Simulation summary

Calculations on an O atom (bonded to 1 In, 1 Ga and 1 Zn; 3.29 Å from the defect) at interstitial H (charge -1; as a hydroxyl; nearest metals Zn at 2.6 Å, In at 2.7 Å, Ga at 2.7 Å, Zn at 2.8 Å and Ga at 2.9 Å) in low-density amorphous InGaZnO₄ (4.75 g/cm³) with LAK on r2SCAN geometries (remark: such values missed their lab check; a learned potential made the glass; metals trap two of the electrons, and in HSE06 such forms are almost never as stable as charge +1; includes a lasting rearrangement of the glass) yield a quadrupole coupling C_Q of ¹⁷O of 4.62 MHz.

Calculations on an O atom (bonded to 3 In and 1 Zn; 3.90 Å from the defect) at interstitial H (charge -1; as a hydroxyl; nearest metals In at 2.3 Å, Zn at 2.4 Å, In at 2.6 Å, In at 2.7 Å and In at 3.4 Å) in amorphous In-Ga-Zn oxide (In:Ga:Zn = 4:1:1) with LAK on r2SCAN geometries (remark: such values missed their lab check; a learned potential made the glass; it may ionize in a larger cell; metals trap two of the electrons, and in HSE06 such forms are almost never as stable as charge +1; includes a lasting rearrangement of the glass) yield a quadrupole coupling C_Q of ¹⁷O of 1.97 MHz.

With HSE06 on r2SCAN geometries, we obtain for an O atom (bonded to 2 In and 1 Ga at 1.90 to 2.09 Å) in a-InGaZnO (In:Ga:Zn = 1:1:2) (defect-free, melt-quenched sample 4) (remark: such values missed their lab check; a learned potential made the glass) a quadrupole coupling C_Q of ¹⁷O of 5.44 MHz.

Calculations on an O atom (bonded to 2 In and 1 Zn; 3.44 Å from the defect) at an O vacancy (charge +2; the missing O was bonded to 1 In and 3 Zn; nearest metals Zn at 1.8 Å, Zn at 2.7 Å, In at 3.1 Å, Zn at 3.5 Å and Ga at 3.6 Å) in a-InGaZnO (In:Ga:Zn = 2:1:2) with DFT (r2SCAN) (remark: such values missed their lab check; a learned potential made the glass; includes a lasting rearrangement of the glass; the sign means little, as η is near 1) yield a quadrupole coupling C_Q of ¹⁷O of -2.50 MHz and a field-gradient asymmetry η of 0.90.

Calculations on an O atom (bonded to 2 In and 1 Zn; 2.39 Å from the defect) at interstitial H (charge +1; as a hydroxyl; nearest metals Ga at 2.4 Å, In at 2.6 Å, In at 2.7 Å, In at 3.0 Å and Ga at 3.3 Å) in a-InGaZnO (In:Ga:Zn = 2:2:1) with HSE06 on r2SCAN geometries (remark: such values missed their lab check; a learned potential made the glass; includes a lasting rearrangement of the glass) yield a quadrupole coupling C_Q of ¹⁷O of 6.29 MHz.

With LAK on r2SCAN geometries, we obtain for an O atom (bonded to 1 In, 1 Ga and 1 Zn; 2.98 Å from the defect) at an O vacancy (charge 0; the missing O was bonded to 2 In and 1 Ga; nearest metals Ga at 1.5 Å, In at 1.8 Å, In at 2.5 Å, Ga at 3.4 Å and Zn at 3.5 Å) in a-InGaZnO (In:Ga:Zn = 3:1:2) (remark: such values missed their lab check; a learned potential made the glass) a quadrupole coupling C_Q of ¹⁷O of 4.79 MHz.

With r2SCAN with semicore states, we obtain for an O atom (bonded to 4 In at 2.14 to 2.21 Å) in a-InGaZnO (In:Ga:Zn = 3:1:1) (defect-free, melt-quenched sample 4) (remark: such values missed their lab check; a learned potential made the glass) a quadrupole coupling C_Q of ¹⁷O of 2.19 MHz.

Calculations on an O atom (bonded to 3 Zn; 3.53 Å from the defect) at an O vacancy (charge 0; the missing O was bonded to 3 In and 1 Zn; nearest metals In at 1.2 Å, Zn at 2.1 Å, In at 2.3 Å, In at 3.1 Å and In at 3.2 Å) in a-In-Zn-O (cation ratio In:Zn = 1:2) with LAK on r2SCAN geometries (remark: such values missed their lab check; a learned potential made the glass; the structure isn't a minimum in HSE06) yield a quadrupole coupling C_Q of ¹⁷O of 4.76 MHz.

Calculations on an O atom (bonded to 3 In and 1 Zn at 1.95 to 2.21 Å) in amorphous In-Ga-Zn oxide (In:Ga:Zn = 5:1:3) (defect-free, quenched sample 1) with DFT (r2SCAN) (remark: such values missed their lab check; a learned potential made the glass; the sign means little, as η is near 1) yield a quadrupole coupling C_Q of ¹⁷O of 1.82 MHz and a field-gradient asymmetry η of 0.99.

Calculations on an O atom (bonded to 4 In; 2.80 Å from the defect) at an O vacancy (charge +2; the missing O was bonded to 3 In and 1 Zn; nearest metals Zn at 2.5 Å, In at 2.6 Å, In at 2.7 Å, In at 2.7 Å and In at 3.0 Å) in a-In-Zn-O (cation ratio In:Zn = 5:1) with HSE06 on r2SCAN geometries (remark: such values missed their lab check; a learned potential made the glass) yield a quadrupole coupling C_Q of ¹⁷O of -2.18 MHz.

Calculations on an O atom (bonded to 4 In; 2.54 Å from the defect) at an O vacancy (charge +2; the missing O was bonded to 3 In and 1 Zn; nearest metals Zn at 2.1 Å, In at 2.2 Å, In at 2.3 Å, In at 2.3 Å and Ga at 3.4 Å) in a-InGaZnO (In:Ga:Zn = 10:1:1) with HSE06 on r2SCAN geometries (remark: such values missed their lab check; a learned potential made the glass) yield a quadrupole coupling C_Q of ¹⁷O of 3.60 MHz.

With DFT (r2SCAN), we obtain for an O atom (bonded to 1 In, 1 Ga and 1 Zn; 2.78 Å from the defect) at an O vacancy holding one H (charge +1; as H on metal; the missing O was bonded to 2 Ga and 1 Zn; nearest metals Ga at 1.7 Å, Zn at 1.9 Å, Ga at 2.1 Å, Ga at 2.9 Å and In at 3.5 Å) in a-InGaZnO (In:Ga:Zn = 1:3:2) (remark: such values missed their lab check; a learned potential made the glass) a quadrupole coupling C_Q of ¹⁷O of 4.61 MHz and a field-gradient asymmetry η of 0.48.